We ran r2SCAN+rVV10 on the etch step (*Ge)2(*GeI)GeI → the surface without it + GeI2(g) (GeI2 leaving, with its neighbour's I; once the site has reacted with 1 I2) on bare Ge(100) with tilted surface dimers in a p(2×2) arrangement (lateral cell area of 1.28 nm²) (remark: this method missed its lab check on barriers; a structure isn't fully relaxed; for the first to leave a perfect terrace; the products lie above the transition state; the saddle covers only part of the step) and found that its kinetic barrier is 1.62 eV.

We ran r2SCAN+rVV10 on the reaction O-SiH3* + iPrOH → O-SiH2(OiPr)* + H2 (co-reactant's ligand exchange; following O-H* + SiH3(NiPr2) → O-SiH3* + HNiPr2; the grafted Si is bonded to one O of the surface) on α-cristobalite SiO2(101) with 4.9 single silanols per nm² (1.63 nm² cell) (remark: this method missed its lab check on barriers; a higher saddle may lie on the way) and found that its energy barrier relative to the adsorbed reactants is 1.31 eV, its barrier height measured from the separated reactants is 0.39 eV and its reverse activation energy relative to the adsorbed products is 1.91 eV.

We ran rev-vdW-DF2//r2SCAN+rVV10 on the reaction N-H* + BF3 → N-BF2* + HF (first ligand exchange) on β-Si3N4(0001) slab with 6.0 NH2 and 6.0 NH surface sites per nm² (periodic cell with a 1.50 nm² cross section) (remark: r2SCAN+rVV10 missed its lab check on barriers; a lower path may exist) and found that its energy barrier relative to the adsorbed reactants is 1.60 eV, its barrier height measured from the separated reactants is 0.24 eV and its reverse activation energy relative to the adsorbed products is 0.50 eV.

When the reaction O-H* + GaMe3 → O-GaMe2* + CH4 (first ligand exchange) on hydroxylated α-phase Al2O3(0001) at 5.1 terminal plus 5.1 bridging OH per nm² (periodic cell with a 1.37 nm² cross section) is calculated with rev-vdW-DF2//r2SCAN+rVV10 (remark: r2SCAN+rVV10 missed its lab check on barriers), the energy barrier relative to the adsorbed reactants is 0.66 eV, the barrier height measured from the separated reactants is -0.09 eV and the reverse activation energy relative to the adsorbed products is 1.75 eV.

When the etch step (*Si)2(*SiH)SiF + HF(g) + H2O(g) → (*Si)2SiF2 + *SiH2 + H2O(g) (HF breaking the Si-Si dimer bond, with H2O as the proton's relay; doped with As; As in place of a subsurface Si, two bonds from the site) on Si(100)-(2×1):H with one H per dimer atom (periodic slab with a lateral area of 1.18 nm²) is calculated with RPBE//r2SCAN+rVV10 (remark: r2SCAN+rVV10 missed its lab check on barriers; a higher saddle may lie on the way; a state is metallic, and so sensitive to the k-mesh; for very heavy doping, and the dopant's effect is uncertain by about 0.1 eV; the saddle covers only part of the step), the activation barrier relative to the adsorbed reactants is 1.46 eV.

We ran ωB97M-V//r2SCAN+rVV10 on the ligand transfer F* + SiFCl3 → Cl* + SiF2Cl2, which hands Cl to a top Zr atom (originally bonded to 6 F) on β-ZrF4(100) slab (lateral cell area of 1.54 nm²) (remark: r2SCAN+rVV10 missed its lab check on barriers) and found that its activation barrier relative to the adsorbed state is 0.93 eV, its ETS − E_separated reactants is 0.19 eV, its reverse activation energy from the adsorbed products is 0.83 eV and its overall barrier including desorption (largest rise from any state to a later one) is 0.93 eV.